Within r²SCAN on r²SCAN+rVV10 geometries, B_Al at the 180° (10-10) domain wall in wurtzite AlN (the zigzag inversion boundary IDB*, at -2% biaxial strain across the polar axis, charge 0, one defect per 92 Å² of wall, wall moving held flat) (remark: not checked against measurements) is found to have an Eb (wall step through the defect, easier direction) of 3.414 eV, a harder-direction activation barrier for a domain-wall step across the defect of 3.536 eV, a maximum cumulative energy rise as the domain wall passes the defect, easier direction of 4.036 eV, an overall barrier to wall passage through the defect, higher-barrier direction of 4.036 eV and a barrier to domain-wall motion in the defect-free reference, same wall area of 3.798 eV.
Within optB88-vdW//rev-vdW-DF2, H2 adsorbed on Ir(111) precovered with 5.8 I per nm² (1.03 nm² cell) (remark: the same calculation in rev-vdW-DF2 missed its lab check on clean surfaces; an adsorbed state may be short-lived; only a state on top of the layer, and a chemisorbed one may have been missed) is found to have an adsorption energy ΔE_ads (exothermic negative) of -0.13 eV.
Within PBEsol ΔSCF on r²SCAN+rVV10 geometries, a surface Al atom (bonded to 6 Ni and 2 Al, and to O of the adsorbate; 0.2 Å above the adsorbate-free surface's top heavy atom; one of 2 alike) beside intact adsorbed MoO2Cl2 on clean NiAl(110) (coverage 1.08 per nm²) (remark: its lab check passed, but had no case like this; its calibration, in a metal, may not carry over) is found to have an Al 2p3/2 core-level binding energy relative to EF (calibrated against one experimental peak) of 72.85 eV.
diffusion of the Si self-interstitial along the Σ9 (221)[1-10] symmetric tilt grain boundary in fluorite CoSi2 was studied in RPBE (remark: not checked against measurements; a path might leave an antisite behind), where its ΔEm ([11-4]) equals 1.44 eV.